Calculated properties

Ir2RhW (space group Ama2)
functional: r2SCAN meta-GGA
reflectance (450 nm): 61 %
reflectance (550 nm): 61 %
reflectance (633 nm): 58 %
reflectance (650 nm): 58 %

Zr3La (space group P4/mmm)
functional: r2SCAN meta-GGA
reflectance (450 nm): 63 %
reflectance (550 nm): 64 %
reflectance (633 nm): 68 %
reflectance (650 nm): 69 %

ZnPt2Ba (space group R-3m)
functional: r2SCAN meta-GGA
reflectance (450 nm): 41 %
reflectance (550 nm): 46 %
reflectance (633 nm): 46 %
reflectance (650 nm): 48 %

FeCr4Nb5 (space group P4/mmm)
functional: r2SCAN meta-GGA
reflectance (450 nm): 59 %
reflectance (550 nm): 60 %
reflectance (633 nm): 58 %
reflectance (650 nm): 58 %

Zn4PtMg5 (space group P4/mmm)
functional: r2SCAN meta-GGA
reflectance (450 nm): 82 %
reflectance (550 nm): 81 %
reflectance (633 nm): 87 %
reflectance (650 nm): 87 %

Ga4CuIr3Sr2 (space group P-4m2)
functional: r2SCAN meta-GGA
reflectance (450 nm): 55 %
reflectance (550 nm): 57 %
reflectance (633 nm): 58 %
reflectance (650 nm): 59 %

CuMg3Y2 (space group P63/mmc)
functional: r2SCAN meta-GGA
reflectance (450 nm): 49 %
reflectance (550 nm): 47 %
reflectance (633 nm): 60 %
reflectance (650 nm): 62 %

AlSrP (space group Pnma)
functional: r2SCAN meta-GGA
reflectance (450 nm): 39 %
reflectance (550 nm): 37 %
reflectance (633 nm): 37 %
reflectance (650 nm): 36 %